Calculated properties

- Q³ α-cristobalite SiO2(101) surface (4.9 SiOH nm⁻²), band of the antisymmetric Si-C stretch of CH3 bonded to Si (mixed with the rock of CH3 bonded to Si; one mode per cell) at the reacting site before the step O-SiMe3* + MgCp2 → O-Mg(C5H5)* + Si(C5H5)Me3 (earlier: SiMe3(NMe2) binds at O-H and loses NMe2 as HNMe2), 1.6 nm² cell: r2SCAN+rVV10 (remark: not checked against measurements; less sure, as it couples to atoms that were held) per-cell infrared absorption intensity for light polarized normal to the surface 0.1 km/mol